{"compound": "Zr5ScFe4Cu2", "space_group": "No. 139", "method": "DFT-PBEsol", "remark": "doubtful: the average over energy may be far from the value at the Fermi level itself, and can even change the other way", "density of states within about 0.4 eV of the Fermi level [states/eV per atom]": 0.773}